Computed values

elemental silicon (Si), Si$_{\mathrm{i}}$, charge -1, spin 1/2, about C2v symmetry, nucleus: Si with 4 Si at 2.34 to 2.35 Å, 3.98 Å from the atom with the most spin, mean of 4 alike; r²SCAN on HSE06 geometries (remark: probably depends on the cell's size; sensitive to the k-mesh); Voronoi spin population of the atom 0.010 electrons
4H-carborundum, Mn$_{\mathrm{Si}}$, 4H polytype, charge 0, spin 3/2, on the hexagonal site of Si, about C3v symmetry, nucleus: Si with 4 C at 1.88 to 1.89 Å, 3.09 Å from the atom with the most spin, mean of 6 alike; DD-PBE0 on HSE06 geometries (remark: may be spin-contaminated); Voronoi spin population of the atom 0.010 electrons
beta-Si3N4 in P63/m, P on Si's site next to P on Si's site, charge -1, spin 1/2, about C1 symmetry, nucleus: P with 2 N at 1.73 to 1.76 Å, part of the defect and with the most spin; DD-PBE0 on HSE06 geometries (remark: this charge is never the stable one); Voronoi spin population of the atom 0.577 electrons
monoclinic HfO2 in P21/c, interstitial Ru, charge +2, spin 1, about Ci symmetry, nucleus: Hf with 7 O at 2.05 to 2.24 Å and 1 Ru at 2.56 Å, 2.56 Å from the atom with the most spin, mean of 2 alike; r²SCAN on HSE06 geometries (remark: the ground state is unsure); Voronoi spin population of the atom -0.011 electrons
alpha-quartz silicon(IV) oxide in P3$_{2}$21, N$_{\mathrm{i}}$, charge -2, spin 1/2, about C1 symmetry, nucleus: Si with 4 O at 1.68 to 1.76 Å and 1 N at 1.73 Å, 1.73 Å from the atom with the most spin; DD-PBE0 on HSE06 geometries (remark: this charge is never the stable one); Voronoi spin population of the atom -0.003 electrons